Calculated properties

Crystal	Symmetry	Case	Theory	Length of the most stretched Ni–Ni bond at 0% compressive strain [Å]	Length of the most stretched Ni–Ni bond at 0.8% compressive strain [Å]	Length of the most stretched Ni–Ni bond at 2% compressive strain [Å]	Length of the most stretched Ni–Ni bond at 4% compressive strain [Å]	Length of the most stretched Ni–Ni bond at 6% compressive strain [Å]	Length of the most stretched Ni–Ni bond at 8% compressive strain [Å]
NiAl	Pm-3m	in compression along [110], other stresses relaxed	r2SCAN	2.860	2.878	2.908	2.969	3.034	3.111